Calculated properties

Compound	Space group	System	Functional	Remark	Result
m-zirconium oxide	-	substitutional Fe impurity at the Zr site, q = -1, S = 5/2, without phonon–carrier scattering, n_def = 1×10²⁰ cm⁻³	r2SCAN + T-matrix and Boltzmann transport	this method missed its lab check on dopants that give free carriers; the defect's scattering is probably a little low; leaves out scattering by the defect's spin or reorientation; the host's anharmonic force constants fit less well than usual	mean phonon-defect scattering rate τ⁻¹ at a frequency of 1.5 THz 4.1 ns⁻¹; mean phonon-defect scattering rate τ⁻¹ at a frequency of 2 THz 19 ns⁻¹; mean phonon-defect scattering rate τ⁻¹ at a frequency of 3 THz 81 ns⁻¹; mean phonon-defect scattering rate τ⁻¹ at a frequency of 4 THz 63 ns⁻¹; mean phonon-defect scattering rate τ⁻¹ at a frequency of 6 THz 65 ns⁻¹; mean phonon-defect scattering rate τ⁻¹ at a frequency of 8 THz 81 ns⁻¹
BN	F-43m	interstitial Mg, neutral, 1e20 defects/cm³	PBEsol (partly with r2SCAN force constants) + T-matrix and Boltzmann transport	the same calculation in r2SCAN missed its lab check; from a small supercell, whose images affect the defect strongly	mean phonon-defect scattering rate τ⁻¹ at a frequency of 3 THz 1.6 ns⁻¹; mean phonon-defect scattering rate τ⁻¹ at a frequency of 4 THz 6.4 ns⁻¹; mean phonon-defect scattering rate τ⁻¹ at a frequency of 6 THz 120 ns⁻¹; mean phonon-defect scattering rate τ⁻¹ at a frequency of 8 THz 330 ns⁻¹; mean phonon-defect scattering rate τ⁻¹ at a frequency of 12 THz 210 ns⁻¹; mean phonon-defect scattering rate τ⁻¹ at a frequency of 16 THz 220 ns⁻¹
ZnTe	F-43m	H on Te's site, charge +1, H relaxed off the site, like an interstitial beside a vacancy, no free-carrier scattering, 1e20 defects/cm³	r2SCAN + T-matrix and Boltzmann transport	this method missed its lab check on dopants that give free carriers; the defect's scattering is probably a little low	mean phonon-defect scattering rate τ⁻¹ at a frequency of 0.5 THz 0.72 ns⁻¹; mean phonon-defect scattering rate τ⁻¹ at a frequency of 1 THz 23 ns⁻¹; mean phonon-defect scattering rate τ⁻¹ at a frequency of 1.5 THz 78 ns⁻¹; mean phonon-defect scattering rate τ⁻¹ at a frequency of 2 THz 85 ns⁻¹
ZnInGaO4 (IGZO)	R3m	substitutional Sr impurity at the In site, ordered approximant, net defect charge -1 e, 1×10²⁶ defects/m³, e-ph scattering omitted	r2SCAN + T-matrix and Boltzmann transport	this method missed its lab check on dopants that give free carriers; the defect's scattering is probably a little low; the real, disordered material conducts heat much less well	mean phonon-defect scattering rate τ⁻¹ at a frequency of 0.5 THz 0.0071 ns⁻¹; mean phonon-defect scattering rate τ⁻¹ at a frequency of 1 THz 0.10 ns⁻¹; mean phonon-defect scattering rate τ⁻¹ at a frequency of 1.5 THz 0.51 ns⁻¹; mean phonon-defect scattering rate τ⁻¹ at a frequency of 2 THz 38 ns⁻¹; mean phonon-defect scattering rate τ⁻¹ at a frequency of 3 THz 27 ns⁻¹; mean phonon-defect scattering rate τ⁻¹ at a frequency of 4 THz 12 ns⁻¹